rev-vdW-DF2 gives an ordered monolayer of the carboxylic acid C19H38O2 (R-COOH → RCOO* + H*, R = octadecyl, H* on a surface anion) on bare rutile SnO2(110) (remark: this kind of calculation missed its lab check; sensitive to the slab's thickness; at one density or more, not every molecule is bonded to the surface; at one density or more, protons moved, so the layer isn't quite the equation's product) a packing density with the lowest energy per molecule among 2.33, 3.11 and 4.66 of 2.33 molecules/nm².
BEEF-vdW on rev-vdW-DF2 geometries gives an ordered monolayer of the alkyne C6H10 (Ge-H* + R-C≡CH → Ge-CH=CHR*, R = butyl) on (111) face of Ge with one Ge–H bond per top-layer atom (remark: this kind of calculation missed its lab check) a most favorable packing density by energy per molecule (3.61 or 4.81) of 4.81 molecules/nm².
BEEF-vdW on rev-vdW-DF2 geometries predicts that an ordered monolayer of the alcohol C8H18O (R-OH → RO* + ½ H2, R = octyl) on bare Ir(111) surface (remark: this kind of calculation missed its lab check) has a packing density with the lowest energy per molecule among 3.93, 4.49 and 5.24 of 4.49 molecules/nm².
rev-vdW-DF2 predicts that an ordered monolayer of the phosphonic acid C6H2F5O3P (R-PO(OH)2 → RPO3H* + H*, R = pentafluorophenyl, H* on a surface anion) on bare AlN(10-10) (remark: this kind of calculation missed its lab check; at one density or more, protons moved, so the layer isn't quite the equation's product; at one density or more, the molecules pull a cation off the surface, and may etch it) has a packing density with the lowest energy per molecule among 2.59, 3.24 and 4.32 of 3.24 molecules/nm².
BEEF-vdW on rev-vdW-DF2 geometries predicts that an ordered monolayer of the amine C8H19N (R-NH2 → RNH2*, R = octyl) on clean RuAl(110) (remark: this kind of calculation missed its lab check; r2SCAN+rVV10's magnetism here may be an artefact) has a packing density with the lowest energy per molecule among 3.19, 3.99 and 5.32 of 3.19 molecules/nm².
rev-vdW-DF2 gives an ordered monolayer of the phosphonic acid C10H6F17O3P (R-PO(OH)2 → RPO3H* + ½ H2, R = 1H,1H,2H,2H-perfluorodecyl) on bare Rh(111) surface (remark: this kind of calculation missed its lab check) a packing density with the lowest energy per molecule among 2.3, 2.68 and 3.22 of 3.22 molecules/nm².
BEEF-vdW on rev-vdW-DF2 geometries gives an ordered monolayer of the phosphonic acid C11H26NO3P (R-PO(OH)2 → RPO3H* + ½ H2, R = 11-aminoundecyl) on bare Au(111) surface (remark: this kind of calculation missed its lab check; without the herringbone reconstruction) a packing density with the lowest energy per molecule among 3.43, 3.92 and 4.58 of 3.43 molecules/nm².
optB88-vdW on rev-vdW-DF2 geometries predicts that an ordered monolayer of the amine C8H19N (R-NH2 → RNH2*, R = octyl) on clean θ-TaN(0001) slab terminated in Ta (remark: this kind of calculation missed its lab check) has a packing density with the lowest energy per molecule among 3.84, 4.48 and 5.38 of 3.84 molecules/nm².
BEEF-vdW on rev-vdW-DF2 geometries predicts that an ordered monolayer of the thiol C10H5F17S (R-SH → RS* + ½ H2, R = 1H,1H,2H,2H-perfluorodecyl) on bare Pd(111) surface (remark: this kind of calculation missed its lab check; r2SCAN+rVV10's magnetism here may be an artefact) has a packing density with the lowest energy per molecule among 2.54, 3.05 and 3.81 of 2.54 molecules/nm².
optB88-vdW on rev-vdW-DF2 geometries gives an ordered monolayer of the sulfonic acid C4H10O3S (R-SO3H → RSO3* + ½ H2, R = butyl) on bare Ta(110) surface (remark: this kind of calculation missed its lab check) a packing density with the lowest energy per molecule among 3.72, 4.35 and 5.21 of 3.72 molecules/nm².
BEEF-vdW on rev-vdW-DF2 geometries gives an ordered monolayer of the phosphonic acid C6H7O3P (R-PO(OH)2 → RPO3H* + ½ H2, R = phenyl) on bare Cu(110) surface (remark: this kind of calculation missed its lab check; at one density or more, a proton has passed between the heads, so the equation gives their average form) a packing density with the lowest energy per molecule among 3.19, 3.72 and 4.46 of 3.72 molecules/nm².
rev-vdW-DF2 gives an ordered monolayer of the amine C8H19N (R-NH2 → RNH2*, R = octyl) on bare Ni(111) surface (remark: this kind of calculation missed its lab check; at one density or more, not every molecule is bonded to the surface) a packing density with the lowest energy per molecule among 3.85, 4.81 and 5.5 of 3.85 molecules/nm².
optB88-vdW on rev-vdW-DF2 geometries predicts that an ordered monolayer of the carboxylic acid C5H10O2 (R-COOH → RCOO* + ½ H2, R = butyl) on bare β-Mo2N(001) (remark: this kind of calculation missed its lab check; r2SCAN+rVV10's magnetism here may be an artefact) has a most favorable packing density by energy per molecule (3.69 or 5.54) of 3.69 molecules/nm².
r2SCAN+rVV10 on rev-vdW-DF2 geometries gives an ordered monolayer of the phosphonic acid C6H2F5O3P (R-PO(OH)2 → RPO3H* + H*, R = pentafluorophenyl, H* on a surface anion) on bare monoclinic HfO2(-111) (remark: this kind of calculation missed its lab check; at one density or more, protons moved, so the layer isn't quite the equation's product) a most favorable packing density by energy per molecule (2.29 or 3.44) of 2.29 molecules/nm².
optB88-vdW on rev-vdW-DF2 geometries predicts that an ordered monolayer of the carboxylic acid C13H23F3O2 (R-COOH → RCOO* + ½ H2, R = 12,12,12-trifluorododecyl) on clean NiAl(110) (remark: this kind of calculation missed its lab check) has a packing density with the lowest energy per molecule among 2.89, 3.46 and 4.33 of 4.33 molecules/nm².
rev-vdW-DF2 gives an ordered monolayer of the thiol C11H24OS (R-SH → RS* + H*, R = 11-hydroxyundecyl, H* on a surface anion) on bare GaN(10-10) (remark: this kind of calculation missed its lab check) a packing density with the lowest energy per molecule among 2.43, 3.04 and 4.06 of 4.06 molecules/nm².
optB88-vdW on rev-vdW-DF2 geometries gives an ordered monolayer of the carboxylic acid C7H6O2 (R-COOH → RCOO* + ½ H2, R = phenyl) on clean ZrN(100) (remark: this kind of calculation missed its lab check) a packing density with the lowest energy per molecule among 3.18, 3.82 and 4.77 of 4.77 molecules/nm².
rev-vdW-DF2 predicts that an ordered monolayer of the alcohol C10H5F17O (R-OH → RO* + H*, R = 1H,1H,2H,2H-perfluorodecyl, H* on a surface anion) on hexagonal La2O3, clean (0001) surface (remark: this kind of calculation missed its lab check; at one density or more, includes a rearrangement of the surface) has a packing density with the lowest energy per molecule among 2.49, 2.99 and 3.74 of 2.99 molecules/nm².
r2SCAN+rVV10 on rev-vdW-DF2 geometries gives an ordered monolayer of the phosphonic acid C12H27O3P (R-PO(OH)2 → RPO3H* + ½ H2, R = dodecyl) on bare CoSi2(111), ending in a Si-Co-Si trilayer (remark: this kind of calculation missed its lab check; at one density or more, a proton has passed between the heads, so the equation gives their average form; at one density or more, includes a rearrangement of the surface) a most favorable packing density by energy per molecule (3.28 or 4.1) of 4.10 molecules/nm².
BEEF-vdW on rev-vdW-DF2 geometries gives an ordered monolayer of the phosphonic acid C12H11O3P (R-PO(OH)2 → RPO3H* + H*, R = biphenyl-4-yl, H* on a surface anion) on uncoated rutile-phase TiO2(110) (remark: this kind of calculation missed its lab check; sensitive to the slab's thickness; at one density or more, not every molecule is bonded to the surface; at one density or more, protons moved, so the layer isn't quite the equation's product) a packing density with the lowest energy per molecule among 2.61, 3.49 and 5.23 of 2.61 molecules/nm².
BEEF-vdW on rev-vdW-DF2 geometries gives an ordered monolayer of the silanetriol C2H8O3Si (O-H* + R-Si(OH)3 → O-Si(OH)2R* + H2O, R = ethyl) on 4H-SiC(0001), with one OH on each top Si atom (remark: this kind of calculation missed its lab check; on the hexagonally stacked one of this polytype's two terraces; the silanes aren't cross-linked) a packing density with the lowest energy per molecule among 3.49, 4.07 and 4.88 of 3.49 molecules/nm².
optB88-vdW on rev-vdW-DF2 geometries predicts that an ordered monolayer of the phosphonic acid C6H6F9O3P (R-PO(OH)2 → RPO3H* + ½ H2, R = 1H,1H,2H,2H-perfluorohexyl) on bare Pt(111) (remark: this kind of calculation missed its lab check) has a packing density with the lowest energy per molecule among 2.5, 3 and 3.75 of 3.75 molecules/nm².
optB88-vdW on rev-vdW-DF2 geometries predicts that an ordered monolayer of the thiol C6H6S (R-SH → RS* + H*, R = phenyl, H* on a surface anion) on uncoated rutile-phase GeO2(110) (remark: this kind of calculation missed its lab check; sensitive to the slab's thickness; at one density or more, not every molecule is bonded to the surface; at one density or more, protons moved, so the layer isn't quite the equation's product) has a packing density with the lowest energy per molecule among 2.8, 3.74 and 4.2 of 2.80 molecules/nm².
r2SCAN+rVV10 on rev-vdW-DF2 geometries predicts that an ordered monolayer of the carboxylic acid C5H10O2 (R-COOH → RCOO* + ½ H2, R = butyl) on bare Re(0001) surface (remark: this kind of calculation missed its lab check) has a packing density with the lowest energy per molecule among 3.81, 4.36 and 5.08 of 4.36 molecules/nm².
BEEF-vdW on rev-vdW-DF2 geometries predicts that an ordered monolayer of the carboxylic acid C19H38O2 (R-COOH → RCOO* + ½ H2, R = octadecyl) on bare (001) face of tetragonal W2N adopting the β-Mo2N structure (remark: this kind of calculation missed its lab check) has a most favorable packing density by energy per molecule (3.64 or 5.46) of 3.64 molecules/nm².
rev-vdW-DF2 predicts that an ordered monolayer of the phosphonic acid C10H6F17O3P (R-PO(OH)2 → RPO3H* + ½ H2, R = 1H,1H,2H,2H-perfluorodecyl) on bare Ti(0001) (remark: this kind of calculation missed its lab check; r2SCAN+rVV10's magnetism here may be an artefact; at one density or more, a packing with broken molecules is lower, so the layer may not last; at one density or more, without spin, though the layer may be magnetic; at one density or more, a packing that reacted further is lower, so the layer may not last) has a packing density with the lowest energy per molecule among 2.25, 2.69 and 3.37 of 2.25 molecules/nm².
rev-vdW-DF2 gives an ordered monolayer of the carboxylic acid C19H38O2 (R-COOH → RCOO* + H*, R = octadecyl, H* on a surface anion) on alpha-phase Al2O3 with a clean exposed (1-102) plane (remark: this kind of calculation missed its lab check) a most favorable packing density by energy per molecule (2.74 or 4.11) of 4.11 molecules/nm².
BEEF-vdW on rev-vdW-DF2 geometries gives an ordered monolayer of the thiol C4H10S (R-SH → RS* + ½ H2, R = butyl) on bare TiC(100) (remark: this kind of calculation missed its lab check) a packing density with the lowest energy per molecule among 3.57, 4.29 and 5.36 of 3.57 molecules/nm².
r2SCAN+rVV10 on rev-vdW-DF2 geometries gives an ordered monolayer of the aminosilane C16H37NSi (O-H* + R-SiMe2(NMe2) → O-SiMe2R* + HNMe2, R = dodecyl) on hydroxylated wurtzite ZnO(0001), with 5.6 bridging OH per nm² (remark: this kind of calculation missed its lab check; the polar slab has an unscreened field) a most favorable packing density by energy per molecule (2.22 or 2.77) of 2.77 molecules/nm².
r2SCAN+rVV10 on rev-vdW-DF2 geometries gives an ordered monolayer of the alcohol C4H10O (R-OH → RO* + H*, R = butyl, H* on a surface anion) on pristine m-ZrO2(001) (remark: this kind of calculation missed its lab check) a most favorable packing density by energy per molecule (2.48 or 3.73) of 2.48 molecules/nm².
optB88-vdW on rev-vdW-DF2 geometries predicts that an ordered monolayer of the carboxylic acid C5H10O2 (R-COOH → RCOO* + H*, R = butyl, H* on a surface anion) on clean RuO2(110) (remark: this kind of calculation missed its lab check; r2SCAN+rVV10's magnetism here may be an artefact; at one density or more, not every molecule is bonded to the surface; at one density or more, protons moved, so the layer isn't quite the equation's product; at one density or more, without spin, though the layer may be magnetic) has a packing density with the lowest energy per molecule among 2.55, 3.4 and 5.1 of 2.55 molecules/nm².